Calculated properties

formula & symmetry & theory & result \\
\hline
Te2SeO7 & Pmn21 & r²SCAN+D4 & lowest optical vibration at Γ 49 cm⁻¹; highest vibration at Γ, with the longitudinal shift 937 cm⁻¹; static permittivity across the layers 11.91 \\
Mn2MgCaO4 & Cmmm & r2SCAN & lowest optical vibration at Γ 124 cm⁻¹ \\